According to BEEF-vdW, Mg3STe2 (space group Imm2) has an electron band mass of 0.21 m_e. According to r2SCAN, ZrZnIn (space group P63/mmc) has a volume per atom of 19 Å³/atom. At the r2SCAN level, ZnNa2Cl4 (space group Cmmm, No. 65) shows a volume per atom of 24 Å³/atom. At the PET-OMat-S (machine-learned potential) level, CdHfN2 (space group R-3m) (+1.6% biaxial strain in the (0001) plane) shows a volume per atom of 13 Å³/atom.